Simulation summary

With DFT (r2SCAN), we obtain for Cd3SiO5 in R3m a magnetic moment per atom of 0.00 μ_B/atom.
With DFT (r2SCAN), we obtain for C4 N1 Ta5 in P63/mmc a magnetic moment per atom of 0.00 μ_B/atom.
With DFT (r2SCAN), we obtain for L12 Ag3Au a magnetic moment per atom of 0.00 μ_B/atom.
With DFT (r2SCAN), we obtain for Co2 Ir9 Ta3 Zn4 in Cmmm a magnetic moment per atom of 0.00 μ_B/atom.
Calculations on Hf1 Ti5 Zr3 in P-6m2 with DFT (r2SCAN) yield a magnetic moment per atom of 0.03 μ_B/atom.
Calculations on Ir8 Li3 Si8 Ta5 Ti3 in Pmm2 with DFT (r2SCAN) yield a magnetic moment per atom of 0.00 μ_B/atom.
Calculations on CaY2HfTe6 in C2/m with DFT (r2SCAN) yield a magnetic moment per atom of 0.00 μ_B/atom.
With DFT (r2SCAN), we obtain for Be3 Mg1 O4 in I-42m a magnetic moment per atom of 0.00 μ_B/atom.